{"compound": "Ba9La3Mg5Nb7O36", "space_group": "Pmm2", "method": "HSE06", "calculated E_g^SOC [eV]": 3.95}
{"compound": "MgPdSn4", "space_group": "I4/mcm", "method": "r2SCAN", "calculated E_g^SOC [eV]": 0.00}
{"compound": "PtAg2Zn5", "space_group": "I4/mmm", "method": "r2SCAN", "calculated E_g^SOC [eV]": 0.00}
{"compound": "Hf4N", "space_group": "Pm-3m", "method": "r2SCAN", "calculated E_g^SOC [eV]": 0.00}
{"compound": "Ir2TiAl", "space_group": "P4/mmm", "method": "r2SCAN", "calculated E_g^SOC [eV]": 0.00}
{"compound": "Zr2Bi", "space_group": "C2/m", "method": "r2SCAN", "calculated E_g^SOC [eV]": 0.00}
{"compound": "Ba3AsI2", "space_group": "C2/m", "method": "HSE06", "calculated E_g^SOC [eV]": 0.00}
{"compound": "Au3Ga2Bi", "space_group": "Pmmn", "method": "HSE06", "calculated E_g^SOC [eV]": 0.00}